crystal  case  theory  shortest adsorbate-to-substrate C–Ru bond distance [Å]  shortest adsorbate-to-substrate O–Ru bond distance [Å]  d(C–H) in the adsorbate [Å]  intra-adsorbate C–C bond length [Å]  d(C–O) in the adsorbate [Å]  d(O–H) in the adsorbate [Å]
CH2CH2OH adsorbed on Ru(0001) precovered with 9.8 O per nm²  1.02 nm² cell  rev-vdW-DF2  2.17  2.17  1.10  1.50  1.48  0.98